Simulation summary

When SiH3N(C(CH3)(NCH(CH3)2))(CH(CH3)2) adsorbed on Ni/Si-terminated NiSi(010) (axes b < a < c) is calculated with rev-vdW-DF2 (remark: a lower, chelated state may have been missed), the zero-point energy change on adsorption (ΔZPE) is -0.02 eV, the q_ads (Bader) is -1.13 e, the ΔΦ upon adsorption (1 adsorbate per 1.73 nm²) is -0.76 eV and the maximum harmonic vibrational wavenumber of the adsorbate is 3033 cm-1. We ran rev-vdW-DF2 on cyclo[CH2CH2CH2CH2CH2CH2] on the Si/Ti-terminated C54 TiSi2(131) surface (a < b < c setting) and found that its zero-point energy change on adsorption (ΔZPE) is 0.01 eV, its q_ads (Bader) is -0.06 e, its ΔΦ upon adsorption (1 adsorbate per 1.11 nm²) is -0.48 eV and its maximum harmonic vibrational wavenumber of the adsorbate is 2968 cm-1. When MoOI3 adsorbed on Si-terminated Mo5Si3(110) is calculated with rev-vdW-DF2, the zero-point energy change on adsorption (ΔZPE) is 0.03 eV, the q_ads (Bader) is -1.42 e, the ΔΦ upon adsorption (1 adsorbate per 1.01 nm²) is 0.46 eV and the maximum harmonic vibrational wavenumber of the adsorbate is 704 cm-1. We ran rev-vdW-DF2 on adsorbed Al(CH3)3 on Al/Ru-terminated RuAl(110) and found that its zero-point energy change on adsorption (ΔZPE) is 0.05 eV, its q_ads (Bader) is 0.26 e, its ΔΦ upon adsorption (1 adsorbate per 1.01 nm²) is -0.43 eV and its maximum harmonic vibrational wavenumber of the adsorbate is 3041 cm-1. When the cobalt acetylacetonate complex Co(acac)3 adsorbed on Co(0001) (acac: acetylacetonate) is calculated with rev-vdW-DF2, the zero-point energy change on adsorption (ΔZPE) is -0.2 eV, the q_ads (Bader) is -2.05 e, the ΔΦ upon adsorption (1 adsorbate per 1.33 nm²) is -1.51 eV and the maximum harmonic vibrational wavenumber of the adsorbate is 3107 cm-1. We ran rev-vdW-DF2 on Al(iPrNC(CH3)NiPr)(C2H5)2 on Al-terminated Ni2Al3(10-11) (iPr-amd: N,N'-diisopropylacetamidinate) (remark: some starts fell apart, so it may be short-lived) and found that its zero-point energy change on adsorption (ΔZPE) is 0 eV, its q_ads (Bader) is -1.78 e, its ΔΦ upon adsorption (1 adsorbate per 1.93 nm²) is -0.38 eV and its maximum harmonic vibrational wavenumber of the adsorbate is 3027 cm-1.